DFT results

GGA-PBE predicts that the (110) face of sphalerite (ZnS) (11.6 Å thick film) has a surface energy of 0.42 J/m².

GGA-PBEsol gives the (11-20) face of SrBi2O6 [P-31m] (11.1 Å thick film) a surface energy of 1.00 J/m².

AM05 gives the (100) face of ordered Sc0.75In0.25N [I4/mmm] (9.0 Å thick film) (remark: doubtful: it includes the strain energy of another functional's geometry) a surface energy of 1.17 J/m².

r2SCAN meta-GGA predicts that the (100) face of MgTe3 [P-421m] (3.9 Å thick film) has a surface energy of 0.27 J/m².

AM05 gives the (110) face of Nb2W3 [C2/m] (4.3 Å thick film) (remark: doubtful: it includes the strain energy of another functional's geometry) a surface energy of 3.50 J/m².

PET-OMat-S (machine-learned potential) gives the (110) face of LiCuH2 [I-42d] (6.0 Å thick film) a surface energy of 0.59 J/m².

DFT-LDA gives the (110) face of ordered Zr0.2Ti0.8N [I4/mmm] (8.5 Å thick film) a surface energy of 1.61 J/m².

r2SCAN meta-GGA gives the (11-20) face of C40 MoSi2 (3.8 Å thick film) a surface energy of 2.25 J/m².